Computed values

At the TASK level, Pb substituting for Ga in GaAl2B2As5 (space group R3m) (1 in 4) (remark: doubtful: the moment doesn't fit the electron count, so bands are partly filled on this k-mesh) shows a total magnetic moment per cell of 0.664 μB and a highest spin moment of any atom of 0.119 μB. At the rev-vdW-DF2 level, the Se_N defect in 2H β-CuCNS (sublattice concentration 1/8) shows a total magnetic moment per cell of 0.999 μB and a highest spin moment of any atom of 0.283 μB. According to r²SCAN, C substituting for N (site 1 of 4) in GaAl6N7 (space group Imm2) (14.3% C) (remark: doubtful) has a total magnetic moment per cell of 0.250 μB and a highest spin moment of any atom of 0.079 μB. At the TASK level, the Cd_Sc defect (site 2 of 3) in monoclinic Sc2O3 (sublattice concentration 1/18) shows a total magnetic moment per cell of 0.991 μB and a highest spin moment of any atom of 0.206 μB. At the SCAN0 level, the As_i⁰ defect in monoclinic K3NaCu2As2 (space group No. 6) (periodic cell with 32 atoms) shows a total magnetic moment per cell of 1 μB and a highest spin moment of any atom of 0.176 μB. At the PBEsol level, the N_O defect (1-fold site) in a sheet of CuSO4 (sublattice concentration 1/16) (remark: not the ground state) shows a total magnetic moment per cell of 3 μB and a highest spin moment of any atom of 0.539 μB. According to LDA, a neutral Ga vacancy (site 1 of 2) in Ga3AlB4N8 (space group Cm) (32-atom cell) has a total magnetic moment per cell of 1.003 μB and a highest spin moment of any atom of 0.332 μB. At the r²SCAN+rVV10 level, Ti substituting for La in LiLa2FeO6 (space group R-3) (1 in 8) (remark: not the ground state) shows a total magnetic moment per cell of 11 μB and a highest spin moment of any atom of 2.360 μB.